Calculated properties

BaCuBiSe3 (P21/m), (010) surface, 10.4 Å film by DFT-LDA => electron affinity (EA) 3.59 eV
chalcopyrite zinc tin nitride (No. 122), (110) facet, film 5.0 angstroms in thickness by HSE => electron affinity (EA) 4.44 eV
Y2Se3 (R-3c), (10-11) surface, 5.9 Å film by HSE => electron affinity (EA) 3.42 eV
Cu$_{2}$HgSnS$_{4}$ (No. 31), (110) facet, film 10.1 angstroms in thickness by HSE => electron affinity (EA) 4.20 eV
chalcopyrite copper gallium telluride, (110) facet, film 8.5 angstroms in thickness by GGA-PBEsol => electron affinity (EA) 3.92 eV
niobium nitride (NbN) (No. 109), (110) facet, film 6.1 angstroms in thickness by LAK => electron affinity (EA) 2.66 eV
HgZn2S2Te (Imm2), (100) surface, 4.0 Å film by GGA-PBEsol => electron affinity (EA) 3.59 eV
TiSnS$_{3}$Se, sheet by r²SCAN (remark: doubtful) => electron affinity (EA) 6.35 eV